Task: estimate the r2SCAN+rVV10 result for one H2O molecule in a-La2O3 (remark: not checked against measurements; a learned potential made the glass; for the intact gas, which may also react with the glass; in some cells a structure isn't fully relaxed, or the energy may include a settling of the glass).
Answer: solution energy at the lowest site (from the free gas, negative if bound, median over 4 cells) -1.14 eV and solution energy at the lowest site with zero-point energy (from the free gas, negative if bound, median over 4 cells) -1.06 eV

Task: estimate the HSE06 (relaxed in HSE06) result for interstitial O in amorphous In-Zn oxide (In:Zn = 2:1) (at a site where it rests at charge 0 as a peroxide ion, with O bonded to Zn at 2.03 Å, In at 2.18 Å, Zn at 2.44 Å, and O bonded to Zn at 2.09 Å, In at 2.28 Å, In at 2.56 Å) (remark: a learned potential made the glass; not checked against measurements, and a related check on crystals missed; one site in one model).
Answer: transition level below conduction band (0/-1) -0.05 eV, transition level below conduction band (-1/-2) 0.80 eV, transition level above valence band (0/-2) 1.67 eV, transition level above valence band (0/-1) 2.10 eV and transition level above valence band (-1/-2) 1.25 eV